First-principles data

Formula; Case; Method; Remark; C_Q(⁶⁷Zn) [MHz]; EFG tensor asymmetry
a-InGaZnO4 (cooling rate 270 K/ps); "Zn atom (bonded to 4 O; 2.91 Å from the defect) at interstitial H (charge +1; as a hydroxyl; nearest metals Ga at 2.4 Å, Zn at 2.4 Å, Zn at 2.6 Å, Zn at 2.9 Å and Zn at 3.2 Å)"; r2SCAN meta-GGA; "such values missed their lab check; a learned potential made the glass"; -24.1; 0.24